formula	symmetry	case	method	remark	result
ZrNb2WS8	P3m1	-	vdW-DF3-opt2	-	volume 20 Å3/atom
AgRh2CoAl4 intermetallic	R-3m, no. 166	-	GAM	-	N(E) within ~0.2 eV of EF 0.528 states/eV per atom
Rb2LiAsF6	Fm-3m, no. 225	-	rVV10	-	E_f -2.7 eV per atom
WSeTe	P-3m1, no. 164	-	HSE06+D3(BJ)	doubtful: it includes the strain energy of another functional's geometry	E_f -0.3 eV per atom
MnFe2Ga intermetallic	P4/mmm, no. 123	-	GGA-PBEsol	-	a 3.545 Å; unit-cell parameter c 3.677 Å; calculated density 8.493 g/cm3; average nearest-neighbor distance ⟨dNN⟩ 2.507 Å
In8Al2As8BiSb	Pm, no. 6	-	HSE12	-	computed direct gap Eg,dir 0.445 eV
HfZr2PtAu2Al3	Amm2, no. 38	biaxial ε∥ = -3%, (001) plane	r²SCAN	-	a 3.978 Å; cell parameter along the b axis 11.32 Å; unit-cell parameter c 7.005 Å; calculated density 10.86 g/cm3; average nearest-neighbor distance ⟨dNN⟩ 2.638 Å; shortest Zr–neighbor distance in the first coordination shell 2.776 Å
Zn3Se2Te	P3m1, no. 156	-	SevenNet-0 (machine-learned potential)	-	E_f -0.6 eV per atom
FeBiTe (iron bismuth telluride)	P21/c, no. 14	in the FeSbTe lattice	GGA-PBEsol	doubtful: the gap is so narrow that the bands may be inverted	average electron effective mass 0.74 m_e
Sn3Si3N8	C2, no. 5	-	GGA-PBEsol	-	average electron effective mass 0.25 m_e
LuLi6Se8	Fm-3m	-	PET-OMat-S (machine-learned potential)	without LO-TO splitting	top zone-centre optical mode 408 1/cm
Sc4Bi3Se (scandium bismuth selenide)	Cmmm, no. 65	atomic ordering with P2/m symmetry	GGA-PBEsol	-	computed VBM–CBM gap 0.0 eV
Fe2CoPt3 intermetallic	Cmmm, no. 65	-	EAM (force field)	without LO-TO splitting	top zone-centre optical mode 238 1/cm
K2NaSnOF5	I4mm, no. 107	-	GGA-PBEsol	-	hole effective mass mh* harmonically averaged over directions 2.736 m_e
Pt3Cu4 intermetallic	R3m, no. 160	biaxial ε∥ = +1%, (0001) plane	MEAM (force field)	-	E(ε) − E(0) 2.350 meV per atom; average of the two in-plane principal stresses (tension taken as positive) 2.716 GPa
Cr3Ru7 intermetallic	C2/m, no. 12	-	HSE	-	computed VBM–CBM gap 0.0 eV